the tantalum arsenide Ta₅As₄ [I4/m, no. 87] was studied in r²SCAN, where its ΔHf equals -0.60 eV per atom.
Rb₂TiO₃ (rubidium metatitanate) [P1̄, no. 2] was studied in r²SCAN, where its ΔHf equals -2.57 eV per atom.